DFT results

1. 8-formula-unit CaTiO3 perovskite supercell with 1 Na substituted for Ca and 1 Nb for Ti, single quasirandom configuration, fully relaxed at zero pressure: HSE06 on r2SCAN+rVV10 geometries (remark: not checked against measurements; the perovskite cell's tilts and polarity may come from its cation order) energy relative to 0.875 perovskite CaTiO3 + 0.125 perovskite NaNbO3 20.8 meV per formula unit